| formula | space group | case | method | remark | result |
|---|---|---|---|---|---|
| Co3 Ni4 | #146 | - | OFR2 | doubtful: it includes the strain energy of another functional's geometry | enthalpy of formation 0.00 eV atom⁻¹ |
| As2 Mo1 Ni9 | #123 | +3.6% isotropic strain within the (110) plane | LDA | - | theoretical band gap 0.00 eV |